Relaxed structures from a DFT study of the aqueous cleavage of the Si-N bond of Si(OH)F2-NHSiH3 (a cluster model of silicon nitride) by H3PO4 with H3O⁺; 3 further explicit waters, its parts already together

They can include metastable forms and fragments. Learned potentials proposed many of the starting structures.

The reactants' complex (2 F, 17 H, 1 N, 9 O, 1 P and 2 Si atoms, charge +1, singlet), relaxed in B3LYP-D4 in a continuum of water:
32
pbc="F F F"
O 1.647 -0.911 0.757
Si 0.586 -2.032 0.274
F 0.562 -2.152 -1.334
F 1.252 -3.425 0.712
N -0.982 -1.8 0.807
Si -2.53 -2.003 0.035
O -1.453 1.238 -0.613
P -0.64 2.042 0.454
O -0.674 3.57 0.061
O -1.453 1.941 1.771
O 0.795 1.632 0.553
O -0.058 0.353 -2.69
O -1.238 -0.152 3.255
O 3.739 -0.385 -1.058
O 2.111 1.453 -1.689
H 1.341 0.035 0.76
H -1.047 -1.378 1.745
H -3.461 -1.006 0.609
H -3.092 -3.359 0.269
H -2.386 -1.809 -1.425
H -0.952 0.926 -1.427
H -1.551 3.949 -0.131
H -1.364 1.098 2.345
H 0.008 -0.617 -2.633
H 3.233 -0.706 -0.281
H -0.386 0.553 -3.582
H -0.466 -0.101 3.842
H -2.002 -0.276 3.842
H 4.586 -0.064 -0.71
H 1.37 1.024 -2.222
H 1.673 1.635 -0.794
H 2.83 0.726 -1.499

The products' complex (2 F, 17 H, 1 N, 9 O, 1 P and 2 Si atoms, charge +1, singlet), relaxed in B3LYP-D4 in a continuum of water:
32
pbc="F F F"
O 1.005 2.424 -0.747
Si -0.523 2.494 -0.318
F -1.437 2.34 -1.618
F -0.925 3.916 0.278
N 0.706 -1.328 -1.555
Si 0.831 -3.149 -1.556
O -1.88 -0.719 1.789
P -0.605 0.141 1.672
O -1.012 1.38 0.75
O -0.412 0.714 3.102
O 0.596 -0.534 1.102
O 1.631 2.239 3.288
O -2.851 -1.737 -0.295
O -1.829 -0.471 -2.49
O 2.653 1.258 0.912
H 3.556 1.016 0.655
H 1.478 -0.865 -2.053
H 2.122 -3.466 -0.918
H -0.326 -3.616 -0.773
H 0.775 -3.569 -2.968
H 0.705 -0.962 -0.569
H -2.142 -0.762 -3.361
H 2.186 2.066 4.065
H -2.275 -1.134 0.911
H 2.172 1.969 2.508
H 0.416 1.319 3.229
H -2.543 -1.263 -1.108
H -3.818 -1.651 -0.291
H 1.716 2.023 -0.155
H -1.923 0.496 -2.488
H -0.185 -0.99 -1.99
H 2.137 0.421 0.99

An intermediate (2 F, 17 H, 1 N, 9 O, 1 P and 2 Si atoms, charge +1, singlet), relaxed in B3LYP-D4 in a continuum of water:
32
pbc="F F F"
O 0.387 -2.702 -1.369
Si -0.094 -1.133 -1.228
F -0.127 -0.099 -2.487
F -1.731 -1.487 -1.475
N 1.772 -0.663 -1.009
Si 2.731 -1.515 0.273
O -2.252 -1.017 1.911
P -1.382 0.114 1.306
O -2.364 1.023 0.492
O -0.645 0.821 2.397
O -0.354 -0.474 0.288
O -1.101 2.756 -1.021
O 1.534 2.215 -0.456
O 1.65 1.694 2.008
O -3.595 -2.448 0.28
H -0.316 -3.358 -1.495
H 2.24 -0.803 -1.914
H 1.83 -1.856 1.387
H 3.788 -0.58 0.713
H 3.315 -2.715 -0.354
H -2.817 -1.602 1.277
H -1.293 2.599 -1.961
H 2.122 2.901 -0.809
H -1.357 3.679 -0.859
H 0.611 2.478 -0.696
H 1.803 0.362 -0.855
H -1.923 1.723 -0.087
H 1.649 1.978 1.005
H 0.681 1.329 2.213
H 1.804 2.486 2.552
H -3.032 -2.315 -0.51
H -3.535 -3.395 0.485

An intermediate (2 F, 17 H, 1 N, 9 O, 1 P and 2 Si atoms, charge +1, singlet), relaxed in B3LYP-D4 in a continuum of water:
32
pbc="F F F"
O -0.817 -0.682 -1.993
Si -0.849 -1.66 -0.617
F -1.424 -2.973 -1.501
F -2.226 -1.617 0.266
N 0.534 -2.512 -0.02
Si 2.111 -1.81 0.265
O -0.261 -0.182 0.285
P -0.626 0.701 1.467
O -1.976 1.435 1.282
O 0.523 1.741 1.649
O -0.77 -0.065 2.795
O 1.855 2.187 -0.585
O -0.226 -2.533 2.82
O -0.09 1.673 -2.2
O -2.226 2.978 -0.723
H -1.069 -1.108 -2.827
H 0.584 -3.477 -0.352
H 2.192 -1.161 1.594
H 2.484 -0.807 -0.764
H 3.085 -2.928 0.218
H 0.72 1.863 -1.606
H -2.064 2.085 0.481
H 1.065 1.945 0.825
H 2.213 3.085 -0.687
H 2.613 1.585 -0.688
H 0.002 -2.738 1.882
H -1.018 -3.059 3.016
H -0.539 -1.084 2.828
H -0.385 0.647 -2.115
H 0.15 1.864 -3.125
H -2.028 3.905 -0.513
H -1.537 2.702 -1.358

An intermediate (2 F, 17 H, 1 N, 9 O, 1 P and 2 Si atoms, charge +1, singlet), relaxed in B3LYP-D4 in a continuum of water:
32
pbc="F F F"
O 1.008 0.163 2.655
Si 0.408 -0.942 1.576
F 0.067 -2.07 2.773
F 1.324 -2.029 0.789
N -1.389 -0.857 1.181
Si -2.275 0.682 1.639
O 2.164 -0.317 -1.702
P 1.564 0.793 -0.798
O 2.799 1.487 -0.194
O 0.773 1.83 -1.623
O 0.629 0.218 0.262
O -1.64 1.416 -2.127
O 0.571 -2.13 -2.635
O 2.37 2.451 2.078
O -1.787 -1.207 -1.56
H -1.84 1.586 -3.061
H -1.528 -1.007 0.144
H -2.234 0.742 3.112
H -1.568 1.803 1.004
H -3.648 0.512 1.126
H 1.874 1.673 2.434
H 0.839 -3.01 -2.319
H 2.667 1.948 0.742
H -1.87 -1.648 1.633
H -2.549 -1.749 -1.815
H -1.789 0.442 -1.99
H 1.022 -0.126 3.581
H 0.576 -2.191 -3.605
H -0.242 1.646 -1.849
H 1.531 -1.012 -2.09
H 3.171 2.527 2.62
H -0.997 -1.622 -1.98

The reactants' complex (2 F, 17 H, 1 N, 9 O, 1 P and 2 Si atoms, charge +1, singlet), relaxed in B3LYP-D4 in a continuum of water:
32
pbc="F F F"
O 1.878 -2.043 -0.086
Si 0.439 -2.621 -0.366
F 0.396 -4.17 -0.036
F -0.087 -2.454 -1.857
N -0.809 -1.862 0.656
Si -0.676 -1.963 2.501
O -0.811 0.772 0.286
P -0.86 1.466 -1.046
O -0.869 3.019 -0.935
O 0.343 1.013 -1.958
O -2.143 1.187 -1.881
O 0.944 4.042 0.555
O 1.453 1.587 1.645
O -2.895 -1.28 -1.992
O 2.488 0.409 -0.518
H -2.225 -1.829 -2.43
H -1.744 -2.196 0.367
H -1.884 -1.282 2.996
H -0.632 -3.398 2.83
H 0.575 -1.256 2.822
H -3.702 -1.397 -2.518
H -0.127 3.445 -0.359
H 1.2 0.818 -1.47
H 1.262 3.252 1.056
H 1.709 4.352 0.045
H -0.832 -0.8 0.435
H 0.575 1.234 1.372
H 1.595 1.309 2.562
H 2.174 -1.084 -0.267
H -2.433 0.21 -1.948
H 2.313 0.883 0.34
H 3.386 0.638 -0.804

An intermediate (2 F, 17 H, 1 N, 9 O, 1 P and 2 Si atoms, charge +1, singlet), relaxed in B3LYP-D4 in a continuum of water:
32
pbc="F F F"
O 0.541 -0.059 2.346
Si 0.107 -1.047 0.974
F -0.493 -2.287 1.931
F 1.606 -1.776 0.837
N -1.682 -0.28 0.924
Si -1.982 1.204 1.912
O 2.34 0.087 -1.884
P 1.434 1.051 -1.029
O 2.32 2.009 -0.301
O 0.468 1.806 -2.014
O 0.515 0.22 -0.132
O -1.946 0.766 -1.908
O 0.805 -1.88 -2.818
O 2.17 1.791 2.217
O -0.483 -2.07 -0.52
H -2.666 1.396 -2.07
H -1.888 -0.048 -0.063
H -1.969 0.837 3.339
H -0.98 2.221 1.555
H -3.334 1.672 1.527
H 1.477 0.971 2.316
H 1.245 -2.703 -3.089
H 2.293 1.933 1.196
H -2.365 -1.004 1.178
H -0.63 -3.012 -0.334
H -2.073 0.062 -2.564
H 0.531 -0.514 3.201
H 0.238 -1.626 -3.565
H -0.472 1.435 -2.032
H 1.836 -0.659 -2.32
H 3.027 1.51 2.583
H 0.01 -2.005 -1.394

An intermediate (2 F, 17 H, 1 N, 9 O, 1 P and 2 Si atoms, charge +1, singlet), relaxed in B3LYP-D4 in a continuum of water:
32
pbc="F F F"
O -1.552 -0.678 -0.409
Si -0.017 -0.94 -1.189
F 1.497 -1.093 -1.877
F -0.49 -2.461 -1.713
N -0.649 -0.177 -2.855
Si -2.39 0.318 -2.981
O -0.384 3.152 -0.579
P -0.039 1.857 0.232
O -1.367 1.427 0.903
O 1.014 2.281 1.271
O 0.455 0.748 -0.681
O 3.11 -0.96 0.97
O -0.396 -1.088 2.708
O 1.795 0.521 2.902
O 0.693 -1.625 0.347
H 3.668 -1.688 1.285
H -0.442 -0.862 -3.593
H -2.573 0.791 -4.372
H -3.223 -0.87 -2.731
H -2.622 1.42 -2.032
H -2.093 -1.464 -0.249
H -1.655 0.52 0.487
H 1.012 -0.075 3.018
H -0.049 0.626 -3.085
H 1.673 -1.422 0.535
H 2.875 -0.439 1.77
H -1.213 -0.565 2.658
H -0.59 -1.829 3.305
H 1.351 1.569 1.956
H 0.362 3.625 -0.991
H 2.037 0.849 3.783
H 0.199 -1.471 1.204
